GaPdNi₄As (No. 123)
functional: linear response in PBEsol
electron-phonon interaction constant λ: 0.09

LaCu2In (Fm-3m)
functional: linear response in PBEsol
electron-phonon interaction constant λ: 0.52

GaTa₂C MAX phase (No. 194)
functional: linear response in PBEsol
electron-phonon interaction constant λ: 0.39

RhLaC₂ (No. 38)
functional: linear response in PBEsol
electron-phonon interaction constant λ: 0.22